DFT results

| Compound | Symmetry | System | Theory | Remark | Result |
|---|---|---|---|---|---|
| YScN2 | R3m | - | r2SCAN+D3(BJ)-ATM | - | calculated largest energy gap near the Fermi level 0.367 eV; calculated occupied-unoccupied gap 0.367 eV |
| TiCuAl2 | R-3m | Zn_{Cu} defect (next to 6 Cu and 6 Ti), 1 of 8 replaced | r2SCAN | - | length of lattice vector a 2.839 angstrom; c lattice constant 52.38 angstrom; average nearest-neighbor distance at the 12-coordinate dopant site 2.783 angstrom; per-atom volume change ΔV/V0 0.801 % |
| YMnCrSi2 | I-4m2 | Fe_{Mn} defect, 1 of 5 replaced | PBEsol | doubtful | density of electronic states g(E) within roughly 0.4 eV on either side of the Fermi level 0.695 states/eV per atom; spin polarization near the Fermi level 13.74 %; M_tot per cell 3.105 μ_B; maximum local spin moment 2.030 μ_B |
| Zr4SiC2 | P21/m | V_{Zr}⁰ defect (4-fold site), 28-atom host supercell, chemical potentials taken from the elemental phases | PBEsol | - | energy of formation 6.35 eV |
| Rb2CrH5 | P4/mmm | - | rev-vdW-DF2 | not the ground state | calculated largest energy gap near the Fermi level 0.921 eV; calculated occupied-unoccupied gap 0.921 eV |
| Ag2SnSbTe4 | P2/m | V_{Sn}⁰ defect, 32-atom supercell | PBEsol | - | density of electronic states g(E) within roughly 0.4 eV on either side of the Fermi level 0.428 states/eV per atom |
| Ge2AlTaO6 | R3 | - | vdW-DF-C09 | - | calculated band-gap energy 2.02 eV |
| GdPdTl | P-62m | (10-10) surface, 13.3 Å film | HSE06 | - | workfunction 3.36 eV |